At the r²SCAN+rVV10 with HSE06 band edges level, GeAsSe(001) covered by Cs2SnCl6(100) shows a VBM of Cs2SnCl6 relative to GeAsSe of -0.94 eV and a CBM of Cs2SnCl6 relative to GeAsSe of 0.70 eV.
According to DFT-r2SCAN, a film of HfGe on SiGe(110) has a γ_int of 1.19 J m-2.
At the r²SCAN+rVV10 level, TiSi2(001) [Fddd]/Ta2O5(100) (remark: this method failed a lab check: work of separation) shows a work of separation of 1.43 J m-2.
At the r²SCAN+rVV10 with HSE06 band edges level, NaHoS2(0001) covered by SrSb2O6(10-11) (remark: 4f levels left out) shows a VBM of SrSb2O6 relative to NaHoS2 of -2.87 eV and a CBM of SrSb2O6 relative to NaHoS2 of -1.12 eV.
According to dielectric-dependent PBE0, amorphous Be0.6Y0.4O1.2 on GaN (remark: a learned potential made the glass) has a calculated band-gap energy of the gate insulator of 6.712 eV.
According to r²SCAN+rVV10, Im-3m Cr(100) on P42/mnm SnO2(110) (remark: this method failed a lab check: work of separation) has a work of separation of 2.39 J m-2.
At the r²SCAN+rVV10 level, YPO4(100)/InN(10-10) shows a work of separation of 1.65 J m-2, a shortest distance across the interface of 2.12 Å and an interface dipole of 0.81 eV.
According to HSE06 + spin-orbit coupling, the Ge/GaAs0.0625P0.75Sb0.1875 heterojunction, pseudomorphic on GaAs(110) (remark: this method failed a lab check: barrier for electrons) has a CBM of GaAs0.0625P0.75Sb0.1875 relative to Ge of 0.254 eV.
At the DFT-r2SCAN level, interfacial As occupying Ge or Si lattice sites in the SiO2/Si0.5Ge0.5(001) heterostructure (areal density 1.62 × 10¹⁴ cm⁻²) (remark: energies inside the oxide are probably several eV too high; an idealized interface; this method failed its lab check) shows a dopant energy on the Si sublattice deep inside Si0.5Ge0.5, relative to the primary interface site of 0.13 eV, a dopant energy on the Ge sublattice deep inside Si0.5Ge0.5, relative to the primary interface site of 0.05 eV, an energy at the Ge site in the sixth atomic layer of Si0.5Ge0.5 relative to the main interface site of 0.09 eV, an energy of the impurity replacing Ge in the third atomic layer of Si0.5Ge0.5 with respect to the main interface site of 0.14 eV, an energy at the Ge site in the second atomic layer of Si0.5Ge0.5 relative to the main interface site of 0.00 eV and an energy at the Si site in the second atomic layer of Si0.5Ge0.5 relative to the main interface site of 0.12 eV.
At the r²SCAN+rVV10 with HSE06 band edges level, Cu3Sn(100) on top of ScAlO3(001) (remark: this method failed a lab check: a barrier's change between two metals on one substrate) shows an n-SBH of 3.05 eV and a p-SBH of 3.49 eV.
According to r²SCAN+rVV10, PtSe2(0001)/CaMg2Sb2(0001) has a shortest distance across the interface of 2.66 Å and an interface dipole of 0.97 eV.
At the DFT-r2SCAN level, crystalline ZrC/HfSiO4, interfacial oxygen 7 nm⁻² (remark: a learned potential made the glass) shows a vacuum work function of the separated metal slab of 4.610 eV.
At the HSE06 + spin-orbit coupling level, In0.75Al0.25P/Si0.03125Ge0.96875 on Ge(110) shows a VBM of In0.75Al0.25P relative to Si0.03125Ge0.96875 of -0.981 eV, a calculated energy gap of In0.75Al0.25P of 1.922 eV and a calculated energy gap of Si0.03125Ge0.96875 of 0.724 eV.
According to r²SCAN+rVV10, Pm-3m Sc3InN(100) on P-62m CaAgAs(10-10) has a shortest distance across the interface of 2.68 Å and an interface dipole of -0.19 eV.
According to r²SCAN+rVV10, NiMnSb(110)/GaSb(110) has a shortest distance across the interface of 2.51 Å and an interface dipole of 0.15 eV.
At the HSE06 + spin-orbit coupling level, InAs0.25P0.75/In0.9375Al0.0625P on InP(001) shows a CBM of In0.9375Al0.0625P relative to InAs0.25P0.75 of 0.200 eV, a VBM of InAs0.25P0.75 relative to In0.9375Al0.0625P of 0.190 eV, a calculated energy gap of InAs0.25P0.75 of 1.094 eV and a calculated energy gap of In0.9375Al0.0625P of 1.483 eV.